{"formula": "GaIn3Mg2O8", "sg": "R-3m", "case": "neutral Mg antisite on the In site (Mg(In)), 56-atom cell, from the pure elements", "xc": "PBEsol", "E_f [eV]": -0.33}
{"formula": "fcc Ag", "case": "substitutional In impurity (In(Ag)), 1 in 27", "xc": "PET-OMat-S (machine-learned potential)", "ΔE_sub [eV]": -0.41}
{"formula": "Ga4CuNi2Y", "sg": "R-3m", "case": "(10-10) face, 4.7 Å film", "xc": "N12", "average DOS within approximately ±0.2 eV of the Fermi level [states/eV per atom]": 0.456}
{"formula": "CuSnO3", "sg": "R-3", "xc": "LDA", "total magnetic moment per atom [μB per atom]": 0.20}
{"formula": "Rh3TaTi2", "sg": "P4/mmm", "case": "(110) face, 8.2 Å film", "xc": "MACE-MPA-0 (machine-learned potential)", "surface energy γ [J/m²]": 2.07}
{"formula": "Ba2Cu2HfS5", "sg": "C2/m", "case": "(010) surface, 3.9 Å film", "xc": "HSE06", "calculated direct band gap [eV]": 2.939}
{"formula": "rhombohedral BiBaO3", "case": "Ge substitutional on Bi (Ge(Bi)) (site 2 of 2), 1 in 6", "xc": "vdW-DF-C09", "remark": "doubtful: it includes the strain energy of another functional's geometry", "ΔE_sub [eV]": -1.44}
{"formula": "SrSn2Se3", "sg": "P-3m1", "case": "(10-10) surface, 14.8 Å film", "xc": "PBEsol", "average distance from each atom to its closest neighbor [Å]": 2.834, "slab thickness between the outermost nuclei [Å]": 13.53, "shortest interatomic distance d_min [Å]": 2.606}
{"formula": "Os2TaMg", "sg": "P4/mmm", "xc": "r2SCAN", "average DOS within approximately ±0.4 eV of the Fermi level [states/eV per atom]": 0.614, "Hill-averaged shear modulus G_H [GPa]": 105.3, "Hill Young's modulus E_H [GPa]": 270.8, "elastic constant C11 [GPa]": 380.8, "elastic constant C12 [GPa]": 166.3, "elastic constant C13 [GPa]": 137.9}
{"formula": "HgYb", "sg": "Pm-3m", "case": "Lu substitutional on Yb (Lu(Yb)), 1 in 16", "xc": "SevenNet-0 (machine-learned potential)", "ΔE_sub [eV]": 0.47}
{"formula": "Ni2BaAs2O8", "sg": "R-3", "case": "In substitutional on Ni (In(Ni)), 1 in 8", "xc": "HSE06", "remark": "doubtful: the moment doesn't fit the electron count, so bands are partly filled on this k-mesh", "calculated largest eigenvalue gap in the neighborhood of the Fermi level [eV]": 4.215, "calculated energy gap between occupied and unoccupied states [eV]": 0.000, "net spin magnetization integrated over the cell [μ_B]": 13.25, "maximum local spin moment [μ_B]": 1.751}
{"formula": "TiTaW2", "sg": "F-43m", "case": "neutral W vacancy (next to 4 Ta and 4 W), 32-atom cell", "xc": "r2SCAN", "mean outward NN displacement Δr around the defect [Å]": -0.173, "largest displacement of a host atom [Å]": 0.330}
{"formula": "VH4O2ICl", "sg": "Cm", "xc": "r2SCAN", "remark": "not the ground state; doubtful: the cell and its end members may not have kept one structure", "enthalpy of mixing ΔH_mix from the C2/m end members VH4O2Cl2 and VH4O2I2 [meV per atom]": 16.72}
{"formula": "Pd14VMg", "sg": "P4/mmm", "case": "neutral Mg antisite on the Pd site (Mg(Pd)) (site 1 of 5), 32-atom cell", "xc": "PBEsol", "mean outward NN displacement Δr around the defect [Å]": 0.000, "largest displacement of a host atom [Å]": 0.011}
{"formula": "CdSiSbAs", "sg": "I212121", "xc": "HSE06", "atomic volume [Å^3/atom]": 27.0}
{"formula": "Sr2Ag4BiSb3", "sg": "C222", "case": "Ga substituting for Sb (4-fold site), 1 in 9", "xc": "PET-MAD-S 1.6 (machine-learned potential)", "ΔE_sub [eV]": 0.06}